Computed values

NiMnBa$_{2}$As$_{2}$N in P1, parallel spins
functional: HISS
largest spin moment on one atom: 2.840 μB

RbFeF6 in R-3m, spins parallel
functional: LDA+U
largest spin moment on one atom: 2.497 μB

AgNaMnTe2 in F222
functional: DFT-HSE06
largest spin moment on one atom: 4.363 μB

MgMnSe2 in P4/mmm
functional: DFT-HSE06
remark: not the ground state
largest spin moment on one atom: 4.680 μB